Simulation summary

GLLB-SC gives ZrGe3Si2N8 (R-3m) a mean electron mass of 0.36 m_e.
HSE06+D3(BJ) predicts that monoclinic Bi3SbS4Te2 (Cm, monoclinic) has a mean electron mass of 0.37 m_e.
PBEsol predicts that In4HfO8 (C2/m) has a mean electron mass of 0.26 m_e.
r²SCAN predicts that triclinic AgZnInTe2Se (P1, triclinic) has a mean electron mass of 0.08 m_e.
r²SCAN gives tetragonal KNaS (P4/nmm, tetragonal) a mean electron mass of 0.34 m_e.
AK13 gives tetragonal Rb2CdZrO4 (I-4, tetragonal) a mean electron mass of 1.08 m_e.
r²SCAN predicts that tetragonal NaInTe2 (P-4m2, tetragonal) has a mean electron mass of 0.17 m_e.
vdW-DF-cx predicts that trigonal Ca3Mg2Cu2As4 (P-3m1, trigonal) has a mean electron mass of 0.41 m_e.
SOGGA11 predicts that rhombohedral Sr3W2O9 (R-3m, rhombohedral) has a mean electron mass of 0.83 m_e.
r²SCAN predicts that cubic Fr2TlInCl6 (Fm-3m, cubic) has a mean electron mass of 0.40 m_e.
LAK gives Ca3In3S3I2Cl (Cm) (remark: doubtful) a mean electron mass of 1.09 m_e.
PBEsol gives ZrSi2O6 (C2/m) (remark: doubtful) a mean electron mass of 1.94 m_e.
r²SCAN gives BeCdZn2Te4 (Cm) a mean electron mass of 0.14 m_e.
HSE12 predicts that monoclinic RbNaTeBr4Cl2 (C2, monoclinic) has a mean electron mass of 1.47 m_e.
r²SCAN gives AlNbO4 (F-43m) a mean electron mass of 2.39 m_e.
HSE06 predicts that ZnHgSSe (Cc) has a mean electron mass of 0.10 m_e.